First-principles data

4H-SiC in P63mc, B on Si's site next to Sc on Si's site, 4H polytype, charge -1, spin 1/2, on the hexagonal site of Si and the quasi-cubic site of Si, about Cs symmetry, nucleus: C with 1 B at 1.82 Å, 3 Si at 1.92 to 1.93 Å and 1 Sc at 2.81 Å, 2.97 Å from the atom with the most spin / hybrid DFT (HSE06) / isotropic ¹³C hyperfine coupling a 25.0 MHz / axial ¹³C hyperfine coupling b (A∥ = a + 2b) 5.04 MHz / net spin on the atom (in its Voronoi cell) 0.049 electrons / net s spin on the atom (in its PAW sphere) 0.004 electrons / net p spin on the atom (in its PAW sphere) 0.028 electrons
diamond (C), sulfur at a substitutional site, charge -1, spin 1/2, about C2v symmetry, nucleus: C with 4 C at 1.53 to 1.58 Å, 2.67 Å from the atom with the most spin, mean of 2 alike / r²SCAN on HSE06 geometries (remark: probably depends on the cell's size; in a test radical the isotropic part was over 25% off the all-electron value) / isotropic ¹³C hyperfine coupling a 70.7 MHz / axial ¹³C hyperfine coupling b (A∥ = a + 2b) 0.56 MHz